First-principles data

Within r2SCAN, the (001) face of Ca4Mg5V6O24 in I4122, #98 (remark: perhaps lowered by a distortion) is found to have a surface energy of 0.94 J/m². Ag2CuPS4 in P-421m, #113 was studied in the study of doping limits (r2SCAN, against HSE06's band edges), where its p-type doping limit above the valence-band top equals -0.52 eV and its n-type doping limit below the conduction-band bottom equals 1.30 eV. Within r2SCAN+rVV10, CsErS2 in P63/mmc, #194 is found to have a formation energy of -2.18 eV per atom. Within r2SCAN, Fe7Be6Al in P4/mmm, #123 (non-spin-polarized) is found to have a volume of 9.1 Å³ per atom. Within r2SCAN, Ta4Ga2C in Pbam, #55 is found to have a bulk modulus of 201 GPa. The (110) surface of As4S3 in Pnma was studied in r2SCAN+rVV10, where its surface energy equals 0.17 J/m². Within r2SCAN, Ge2SeS2 in P21/c, #14 is found to have a volume of 27.1 Å³ per atom. Within RPBE, the (10-12) surface of Fe2Co in P-3m1 (slab: large) is found to have an adsorption energy of H by RPBE of -0.53 eV, an adsorption energy of N by RPBE of -0.79 eV and an adsorption energy of H less that of N by RPBE of 0.26 eV. Ca6CoFe(SeO3)8 in I-4 was studied in r2SCAN+U, where its calculated band gap equals 2.98 eV. Na2Ti6C3O6 in C2/m, #12 was studied in r2SCAN, where its shear modulus equals 79 GPa and its Young's modulus equals 197 GPa. FeNiPt in Pnma, #62 was studied in r2SCAN, where its bulk modulus equals 215 GPa. Ga2AlS4 in P-3m1 was studied in r2SCAN+rVV10, where its shear modulus equals 24 GPa and its Young's modulus equals 60 GPa. Within r2SCAN, Ni2Ir11HgSn12Bi2 in R-3m is found to have a volume of 20.1 Å³ per atom. Ni2MnRe2TeO14 in P-31c, #163 was studied in r2SCAN+U+rVV10, where its density equals 5.94 g/cm³. The (001) face of Mg4Ga2N in I41/amd, #141 was studied in r2SCAN (remark: on the Mg2N side of (001), next to Mg and N), where its energy of H2's fragments side by side in r2SCAN equals -0.63 eV. Within r2SCAN, CaCo7Si3 in I4/mmm, #139 (remark: the magnetic order is undecided) is found to have a magnetic moment of 0.82 μB per atom. Within the study of a defect (r2SCAN, against HSE06's band edges), vanadium at the scandium position in CaScGaSiO6 in P21/c, #14 is found to have a defect's formation energy in mid-gap, under the growth that favours it of 0.18 eV. Ru3OsSi4 in Im-3m was studied in r2SCAN, where its formation energy equals -0.57 eV per atom. Within HSE06, orthorhombic PbBi2Nb2O9 is found to have a calculated band gap of 3.44 eV. When it is measured, the optical gap is 2.88 eV. Within the study of doping limits (r2SCAN, against HSE06's band edges), InGaO3 in Pna21 is found to have a n-type doping limit below the conduction-band bottom of -1.24 eV. Zn8Ge6IrTaO24 in P-1, #2 was studied in r2SCANh, where its volume equals 9.5 Å³ per atom. The (20-1) face of K2WO4 in C2/m, #12 was studied in r2SCAN, where its surface energy equals 0.25 J/m². Ti2Be17 in R-3m, #166 was studied in r2SCAN+rVV10, where its density equals 2.49 g/cm³, its cohesive energy equals 4.21 eV/atom and its states at Fermi level equals 0.189 per eV per atom. Experiment gives it a density of 2.46 g/cm³ (rhombohedral, X-ray density). Co2TaAl in P63/mmc, #194 was studied in r2SCAN, where its formation energy equals -0.32 eV per atom. Ti4Sb7Se17 in P1, #1 was studied in r2SCAN+D4, where its barrier to sliding equals 0.48 meV/Å² and its barrier to sliding, at the harder gap if there are two equals 0.48 meV/Å². Within r2SCAN, AlCr3O6 in R-3, #148 is found to have a bulk modulus of 218 GPa. Ba4Cu3O6(CO3) in Imm2 was studied in r2SCAN+U, where its bulk modulus equals 100 GPa. Within r2SCAN, the (201) face of LuZr2NiPt2Sn2Bi in C2221, #20 (non-spin-polarized) is found to have a surface energy of 1.65 J/m². The (211) face of spinel CdCr2O4 was studied in r2SCAN (remark: may be polar), where its surface energy equals 1.87 J/m². Within r2SCAN, Ca3Al7Si5 in P31m, #157 is found to have a volume of 21.6 Å³ per atom. Within r2SCAN, ScMgFe2Ir4 in P4/mmm is found to have a shear modulus of 100 GPa and a Young's modulus of 258 GPa. Within PET-MAD, on structures that it relaxed and DFT didn't, the (310) face of Ba4ZnO in Cmcm, #63 (remark: on (310), N next to Ba, H to Ba and Zn) is found to have an energy of NH3's fragments side by side by a learned potential, which relaxed the structures of -1.70 eV.